DFT results

rev-vdW-DF2 gives the reaction CH2C(CH)O* + O* → CHC(CH)O* + OH* on Ru(10-15) a C-H distance in the transition state (breaking bond) of 1.45 Å, a H-O distance in the transition state (forming bond) of 1.36 Å, a magnitude of the transition state's imaginary frequency (rigid slab) of 1665 cm-1, a net Bader charge on the adsorbate in the transition state of -1.66 e and a zero-point correction to the forward barrier of -0.12 eV.